Computed values

r²SCAN+rVV10 predicts that the TiC/Ga0.67Sc0.33N/TiC stack in short circuit ((0001)-oriented wurtzite film, C-terminated (111) electrodes) (8 cation planes thick, ordered alloy with zigzag chains of the rarer cation, rock-salt TiC strained to fit the film, single domain, planes counted from the interface that the polarization points away from) (remark: not checked against measurements; the electrode is strained by up to 6.3%; an electrode reconstructed; an interface reacted) has a density of states at the Fermi level in cation plane 7 of 0.0032 per eV per cation and a density of states at the Fermi level in cation plane 8 of 0.035 per eV per cation.
HISS gives a copper substitutional on titanium in tetragonal SrTiO3 (net spin 1 μB at charge +2 and 0 μB at charge +1) (remark: a lower electronic state was found; the carrier changes its orbital on the way; depends on the cell's size; may include a distortion of the host itself; from an extrapolated curve; such barriers missed their lab check, and real ones can be far lower) a classical capture barrier from the configuration-coordinate curves (hole capture at charge +1) of 0.11 eV.
DFT-r2SCAN gives an O atom (bonded to 3 Ga; 3.60 Å from the defect) at interstitial H (charge +1; as a hydroxyl; nearest metals Ga at 2.4 Å, Ga at 2.5 Å, Ga at 2.7 Å, Ga at 3.1 Å and Ga at 3.4 Å) in amorphous gallium zinc oxide with an atomic Ga:Zn ratio of 5:1 (remark: not checked against measurements; a learned potential made the glass; includes a lasting rearrangement of the glass; without the cell's charged background, about 0.2 eV higher per unit of positive charge; with the core hole its sign may differ) an initial-state O 1s binding-energy shift (relative to its element's mean in the defect-free film) of 0.29 eV and an initial-state O 1s binding-energy shift (relative to the same atom without the defect) of -0.04 eV.
PBEsol on HSE06 geometries predicts that a pair made of a fluorine substitutional on oxygen and a scandium substitutional on zirconium in baddeleyite (ZrO2) (charge +1, spin 1/2, on the O site with 3 Zr at a mean 2.09 Å, about C1 symmetry, nucleus: Zr with 7 O at 2.04 to 2.26 Å, 2.26 Å from the atom with the most spin) (remark: the isotropic part is numerically unsure by about 3 MHz; the isotropic part lacks core polarization) has an isotropic ⁹¹Zr hyperfine coupling a of 5.87 MHz.
r²SCAN molecular dynamics gives the recoil ejection of HfCl2 from the surface of hydroxylated m-HfO2 (-111) with 2.3/nm² terminal OH and 2.3/nm² bridging OH, subsequently modified by replacing OH with Cl (3.1/nm²) (kick along the outward normal to the group HfCl2 as a whole with ligands that it shared with its neighbours, which has 5 Hf-O and 3 Cl-Hf bonds to the surface and whose Hf lies 1.83 Å below the highest atom, 1.31 nm² cell at 0 K, one trajectory after a recoil of 18.42 eV, the departing fragment being the kicked atoms with any ligands that hung on them, less any that have broken away) a greatest force pulling the departing fragment back of 7.24 eV/Å and a rise of the departing fragment at the greatest force of 0.85 Å.
r²SCAN+rVV10//rev-vdW-DF2 predicts that (CH3)2NNH2* to N(CH3)2* + NH2* conversion on a chd-precovered Ru(0001) surface (1.9 chd per nm²) (1.59 nm² cell, chd: 1,3-cyclohexadiene) (remark: the same calculation in rev-vdW-DF2 missed its lab check on clean surfaces' barriers; any barrier to entering the layer is left out) has an energy of the transition state relative to the gas-phase reactant of -0.96 eV.
rev-vdW-DF2 gives tmeda adsorbed on Al-terminated NiAl(100) (tmeda: tetramethylethylenediamine) a zero-point energy change on adsorption of 0.07 eV, a net Bader charge on the adsorbate of -0.39 e, a work function change on adsorption (one adsorbate per 1.0 nm²) of -1.75 eV and a highest harmonic wavenumber of the adsorbate of 3013 cm-1.
DFT-HSE06 predicts that an O vacancy close to the o-Hf0.5Zr0.5O2(100)/a-Al2O3 heterointerface (5.1 Å into the amorphous Al2O3 from interface 1, at a site bonded to 3 Al) (remark: one site in one model; a nearby site is lower; a lower state of another sort isn't counted; a lower structure may be missing; this method missed its lab check) has an effective correlation energy U (charge +1) of -0.30 eV.